Computed values

[HISS + one-dimensional multiphonon theory with HSE06 coupling] beta-trisilicon tetranitride (P63/m), Ge_Si-V_N pair, on the N site with 3 Si neighbours at a mean 1.74 Å, net spin 0 μB at charge +1 and 1 μB at charge 0, in a metastable form at charge 0 (remark: other routes probably dominate; depends on where the coupling is taken; such values missed their lab check badly, and real capture can be far faster): σn (direct multiphonon, 300 K, q = +1) = 9.3e-21 cm²
[DD-r2SCAN + one-dimensional multiphonon theory with HSE06 coupling] AlN (aluminium nitride), Zn_Al center, net spin 2 μB at charge +1 and 1 μB at charge 0 (remark: such values missed their lab check badly, and real capture can be far faster): direct NMP hole capture cross section, 300 K, charge state 0 = 6.7e-16 cm²
[HSE06 + one-dimensional multiphonon theory] monoclinic HfO2 (P21/c), S on O's site, on the O site with 3 Hf neighbours at a mean 2.08 Å, net spin 0 μB at charge +4 and 1 μB at charge +3, in a metastable form at charge +3 (remark: it has rearranged away from the named sites; the same atoms are lower as another defect; one charge is never the lowest (negative U); the host also self-traps holes; the repulsion is overstated; depends on where the coupling is taken; such values missed their lab check badly, and real capture can be far faster): direct NMP hole capture cross section, 300 K, charge state +3 = 2.8e-23 cm², direct NMP hole capture cross section, 450 K, charge state +3 = 4.3e-22 cm², Cp (300 K, direct multiphonon capture, defect charge q = +3 before capture) = 1.8e-16 cm³/s, Ea of the hole-capture cross-section σp(T) around 300 K (initial charge state q = +3) = 0.19 eV
[DD-r2SCAN + one-dimensional multiphonon theory with HSE06 coupling] α-quartz silicon(IV) oxide (P3221), As_Si center, net spin 1 μB at charge 0 and 0 μB at charge -1 (remark: one charge is never the lowest (negative U); such values missed their lab check badly, and real capture can be far faster): σn (direct multiphonon, 300 K, q = 0) = 1.1e-20 cm²
[HISS + one-dimensional multiphonon theory with HSE06 coupling] InGaZnO4 (indium gallium zinc oxide) (P2/m), Se_O center, with its cations ordered, on the O site with 1 Ga + 3 In neighbours at a mean 2.15 Å, net spin 1 μB at charge +3 and 0 μB at charge +2, in a metastable form at charge +2 (remark: it has rearranged away from the named sites; one charge is never the lowest (negative U); an unsure charge correction; one vibration describes it poorly; other routes probably dominate; such values missed their lab check badly, and real capture can be far faster): σn (direct multiphonon, 300 K, q = +3) = 9.4e-17 cm²
[HISS + one-dimensional multiphonon theory with HSE06 coupling] alpha-Al2O3 (R-3c), vacancy of O, net spin 1 μB at charge +1 and 0 μB at charge 0 (remark: other routes probably dominate; such values missed their lab check badly, and real capture can be far faster): σn (direct multiphonon, 300 K, q = +1) = 5e-23 cm²
[HISS + one-dimensional multiphonon theory with HSE06 coupling] 4H-carborundum, V_C center, on the quasi-cubic site of C, net spin 1 μB at charge -1 and 0 μB at charge -2 (remark: one charge is never the lowest (negative U); this level is far from its measurements; depends on where the coupling is taken; such values missed their lab check badly, and real capture can be far faster): σn (direct multiphonon, 300 K, q = -1) = 8.2e-19 cm²
[DD-r2SCAN + one-dimensional multiphonon theory with HSE06 coupling] Si (elemental silicon), Fe_Si center, net spin 3 μB at charge +1 and 4 μB at charge 0 (remark: the spin is unsure; from an extrapolated curve; such values missed their lab check badly, and real capture can be far faster): direct NMP hole capture cross section, 300 K, charge state 0 = 2.9e-14 cm²
[HSE06 + one-dimensional multiphonon theory] beta-gallium sesquioxide, C_i center, net spin 1 μB at charge +1 and 0 μB at charge 0, in a metastable form at charge +1 (remark: one charge is never the lowest (negative U); the host also self-traps holes; such values missed their lab check badly, and real capture can be far faster): direct NMP hole capture cross section, 300 K, charge state 0 = 2e-21 cm², direct NMP hole capture cross section, 150 K, charge state 0 = 4.2e-22 cm², direct NMP hole capture cross section, 450 K, charge state 0 = 1.3e-20 cm², Cp (300 K, direct multiphonon capture, defect charge q = 0 before capture) = 1.2e-14 cm³/s, Ea of the hole-capture cross-section σp(T) around 300 K (initial charge state q = 0) = 0.10 eV
[HSE06 + one-dimensional multiphonon theory] GaN (gallium mononitride), Pt_Ga center, net spin 2 μB at charge -1 and 1 μB at charge -2 (remark: the carrier changes its orbital on the way; such values missed their lab check badly, and real capture can be far faster): σn (direct multiphonon, 300 K, q = -1) = 7.2e-19 cm², σn (direct multiphonon, 150 K, q = -1) = 7.9e-21 cm², σn (direct multiphonon, 450 K, q = -1) = 4e-18 cm², nonradiative electron capture coefficient at 300 K, direct multiphonon emission, for a center initially in charge state -1 = 1.9e-11 cm³/s, local Arrhenius activation energy of the electron-capture cross-section σn at about 300 K, trap charge -1 before capture = 0.13 eV
[HSE06 + one-dimensional multiphonon theory] GaP (gallium monophosphide), O_P-Zn_Ga pair, net spin 0 μB at charge 0 and 1 μB at charge -1 (remark: one charge is never the lowest (negative U); one vibration describes it poorly; such values missed their lab check badly, and real capture can be far faster): σn (direct multiphonon, 300 K, q = 0) = 7.8e-15 cm², σn (direct multiphonon, 150 K, q = 0) = 9.5e-15 cm², σn (direct multiphonon, 450 K, q = 0) = 8e-15 cm², nonradiative electron capture coefficient at 300 K, direct multiphonon emission, for a center initially in charge state 0 = 1.5e-07 cm³/s, local Arrhenius activation energy of the electron-capture cross-section σn at about 300 K, trap charge 0 before capture = 0.00 eV
[HISS + one-dimensional multiphonon theory with HSE06 coupling] ZnSe (zinc monoselenide), Ni_Zn center, net spin 2 μB at charge 0 and 1 μB at charge -1 (remark: other routes probably dominate; such values missed their lab check badly, and real capture can be far faster): σn (direct multiphonon, 300 K, q = 0) = 3.6e-24 cm²
[DD-r2SCAN + one-dimensional multiphonon theory with HSE06 coupling] zinc-blende SiGe (F-43m), interstitial Zn, an ordered alloy, net spin 0 μB at charge +2 and 1 μB at charge +1 (remark: other routes probably dominate; such values missed their lab check badly, and real capture can be far faster): direct NMP hole capture cross section, 300 K, charge state +1 = 4.6e-19 cm²